Calculated properties

When Co8Pt [I4/mmm] is calculated with MEAM (force field) (remark: without LO-TO splitting), the highest optical phonon frequency at Γ is 254 1/cm.
When Ga6As3P2Sb [Cm] (+1% uniaxial strain along [001]) is calculated with r2SCAN, the onset of the high-absorption region (α ≥ 10/μm) is 1.666 eV, the reflectivity at 589 nm is 42.13 %, the index of refraction at 589 nm is 4.297, the absorption index k at 589 nm is 1.283, the index of refraction at 193 nm is 1.190 and the absorption index k at 193 nm is 2.574.
When Na2MgGeS4 [I-42m] is calculated with PBEsol, the lattice parameter a is 7.148 angstrom, the unit-cell edge length c is 6.285 angstrom, the volumetric mass density is 2.804 g/cm3 and the mean distance to the closest neighbouring atom is 2.452 angstrom.
When ZrPdAuIn [F-43m] (-2% biaxial strain in the (111) plane) is calculated with MACE-MPA-0 (machine-learned potential), the atomic volume is 18.6 Å3/atom.
We ran r2SCAN on MnCo2Al [P4_2/mmc] and found that its spin polarization ratio near the Fermi energy is 33.83 %, its maximum spin magnetic moment on a single atom is 3.114 μ_B and its energy relative to the Fm-3m ordering is 45.31 meV/atom.
We ran HSE06+D3(BJ) on C14H10 [P21] (at 1 GPa) and found that its calculated smallest direct gap is 3.525 eV.
We ran rVV10 on C4H6N6Se3 [C2/c] and found that its hole effective mass (harmonic mean over directions) is 1.474 mₑ.
When Sr3ZrFeRuO9 [P3m1] is calculated with MACE-MPA-0 (machine-learned potential), the minimum optical phonon frequency ω_min at the Γ point (imaginary modes negative) is -82.59 1/cm.